Simulation summary

1. free-standing rock-salt (Fm-3m) MgO(110) slab with 10 cation layers, (2×2) cell, peroxide-type oxygen coverage of 2 added O per 50 Å² on each side: r²SCAN+rVV10 (remark: not checked against measurements) surface stress f along the 5.92 Å cell axis (f > 0 for tension) -2.79 N/m, in-plane surface stress normal to the 5.92 Å lattice vector (positive = tensile) 2.72 N/m, shear surface stress along the 5.92 Å cell edge (absolute value) 0.00 N/m